Simulation summary

Zr3Ga3Al (#12) by DFT-r2SCAN -> formation energy from the elements -0.68 eV atom⁻¹
Ca3Cu8Sn4 (#186) by DFT-r2SCAN -> formation energy from the elements -0.31 eV atom⁻¹
MnCo2 (#65) by DFT-r2SCAN -> formation energy from the elements -0.15 eV atom⁻¹
GeNbS2 (#194) by DFT-r2SCAN -> formation energy from the elements -0.80 eV atom⁻¹
PtAg6Au5 (#71) by DFT-r2SCAN -> formation energy from the elements -0.07 eV atom⁻¹
BaIn6 (P4/nbm) by DFT-r2SCAN -> formation energy from the elements -0.34 eV atom⁻¹
Rb2NpPuBr8 (#2) by r2SCAN+rVV10 -> formation energy from the elements -1.92 eV atom⁻¹
Ti2TaMn2 (#63) by DFT-r2SCAN -> formation energy from the elements -0.08 eV atom⁻¹
KFeMo2O8 (#15) by r2SCAN+U -> formation energy from the elements -1.98 eV atom⁻¹
Rb2CdCl2F2 (#139) by r2SCAN+rVV10 -> formation energy from the elements -2.42 eV atom⁻¹
PtCuAg (I4mm) by DFT-r2SCAN -> formation energy from the elements -0.05 eV atom⁻¹
VCrRu (Amm2) by DFT-r2SCAN -> formation energy from the elements -0.16 eV atom⁻¹